DFT results

DFT-PBEsol predicts that Mg₃Y₃ZnSi₂ in P6̄2m has a density of states within about 0.4 eV of the Fermi level of 0.463 states/eV per atom.